{"compound": "HgC2NH2I2", "space_group": "P-1, no. 2", "method": "r2SCAN+rVV10", "electron effective mass [m_0]": 1.60}
{"compound": "α-BeBr2", "method": "r2SCAN+rVV10", "electron effective mass [m_0]": 0.55}
{"compound": "Al2 S8 Zn5", "space_group": "I-4m2, no. 119", "method": "r²SCAN", "electron effective mass [m_0]": 0.25}
{"compound": "Ba3 Ca1 O4", "space_group": "Amm2, no. 38", "method": "r²SCAN", "electron effective mass [m_0]": 0.85}
{"compound": "Ge1 K2 Mg1 Se4", "space_group": "I-42m, no. 121", "method": "r2SCAN+rVV10", "electron effective mass [m_0]": 0.59}
{"compound": "Cl6 K1 Os1 Rb1", "space_group": "P312, no. 149", "method": "r2SCAN+rVV10", "electron effective mass [m_0]": 25.00}
{"compound": "C22H30MgN4O12", "space_group": "P-1, no. 2", "method": "r2SCAN+rVV10", "electron effective mass [m_0]": 18.00}
{"compound": "P14 Sr3", "space_group": "P21/c, no. 14", "method": "r²SCAN", "electron effective mass [m_0]": 1.10}
{"compound": "I1 Na1 Ni2 O6", "space_group": "R3, no. 146", "method": "r2SCAN+U", "electron effective mass [m_0]": 0.54}
{"compound": "Br3 Cl4 Mn2 Tl3", "space_group": "Immm, no. 71", "method": "r2SCAN+U+rVV10", "electron effective mass [m_0]": 0.58}
{"compound": "B2 Ga1 Lu1 O6", "space_group": "R-3, no. 148", "method": "r²SCAN", "electron effective mass [m_0]": 0.62}
{"compound": "La1 Pu2 Rb3 Se6", "space_group": "C2/m, no. 12", "method": "r2SCAN+rVV10", "electron effective mass [m_0]": 13.00}